DFT results

According to r2SCAN meta-GGA, CuTh$_2$(PO$_4$)$_3$ in C2/c, #15 has a constant-volume specific heat capacity at 298 K of 0.373 J/(g K). According to r2SCAN meta-GGA, MgAl$_3$SiO$_6$(BO$_3$) in Pnma, #62 has a constant-volume specific heat capacity at 298 K of 0.787 J/(g K). At the r²SCAN+U level, Rb$_2$NaMnO$_4$ in P2$_1$/m, #11 shows a constant-volume specific heat capacity at 298 K of 0.525 J/(g K). According to r2SCAN meta-GGA, ordered ZnTe$_{0.5}$S$_{0.5}$ in Cm, #8 has a constant-volume specific heat capacity at 298 K of 0.322 J/(g K). According to r2SCAN meta-GGA, Zn$_2$VN$_3$ in Cmc2$_1$, #36 has a constant-volume specific heat capacity at 298 K of 0.492 J/(g K). At the r2SCAN meta-GGA level, lithium periodate in P2$_1$/c, #14 shows a constant-volume specific heat capacity at 298 K of 0.571 J/(g K). According to r2SCAN meta-GGA, Ag2PdRuF8 in P-1 has a constant-volume specific heat capacity at 298 K of 0.448 J/(g K). At the r²SCAN+rVV10 level, BaCuAsS$_4$ in I-4, #82 shows a constant-volume specific heat capacity at 298 K of 0.395 J/(g K).